CrN4NbTi2 (R3m), neutral N self-interstitial (N_i), 32 atoms per supercell
functional: PBEsol
remark: doubtful
total spin magnetic moment of the cell: 7.109 μB

NiO2Pt (R-3m), (11-20) surface plane, 8.5 Å thick film
functional: r²SCAN
remark: not the ground state
net spin moment: 0.21 Bohr magnetons per atom

K2NbRuO6 (Fm-3m), S substituting for O, 1 in 24
functional: r2SCAN+SOC
DOS within ~0.4 eV of E_F: 0.470 states/eV per atom

HfNTa (P4/nmm)
functional: r²SCAN
volume per atom: 14.1 Å³/atom

BaSnF6 (barium hexafluorostannate) (Fm-3m), (001) surface plane, 4.5 Å thick film
functional: r²SCAN
VBM depth below vacuum: 8.86 eV

Ge5Si9Sn2 (P1), Ga on the Sn site (Ga_Sn) (next to 2 Ge and 2 Si), site fraction 1/4
functional: HSE06
calculated widest gap in the density of states around E_F: 0.329 eV
calculated HOMO-LUMO gap: 0.000 eV

NpO2F2 (neptunyl(VI) fluoride) (R-3m)
functional: rev-vdW-DF2+SOC
maximum atom-resolved spin moment: 0.841 μB
maximum absolute site-resolved orbital moment m_orb: 2.244 μB

Hf4VN4 (I4/m), (110) surface, 14.6 Å film
functional: PBEsol+DMFT
largest persistent d-electron local moment in the paramagnet: 0.993 μB
largest unscreened (instantaneous) d-shell local moment: 2.060 μB
quasi-particle mass in units of the bare band mass: 1.526

Ti2ZnGe3, (110) film, about 8 Å thick (on the ordered crystal's own axes)
functional: vdW-DF-cx
calculated band gap E_g: 0.00 eV

Ba2O6TaTi (Fm-3m), W on the Ta site (W_Ta), site fraction 1/4
functional: HSE06
remark: doubtful
substitution energy: 3.24 eV

HfSnS2Te2 (P3m1), neutral Te-on-S antisite (site 1 of 4), 36-atom cell
functional: rVV10
DOS within ~0.4 eV of E_F: 0.357 states/eV per atom

AsCuF5 (C2/c), 2D form, 1-layer
functional: r2SCAN+D4
remark: not the ground state
directional harmonic mean hole mass ⟨1/m_h*⟩⁻¹: 1.461 m0
maximum atom-resolved spin moment: 0.783 μB

Nb2CrW2 (C2/m)
functional: HSE06
calculated band gap E_g: 0.00 eV

Au18Cu17Ag (R3m)
functional: r2SCAN+rVV10
DOS within ~0.4 eV of E_F: 0.298 states/eV per atom

HfMg2O4 (C2/m), (100) surface plane, 21.1 Å thick film
functional: HISS+SOC
calculated E_g^dir: 6.442 eV

AsAuSr (P63/mmc), (11-20) surface plane, 4.5 Å thick film
functional: r²SCAN
VBM depth below vacuum: 3.81 eV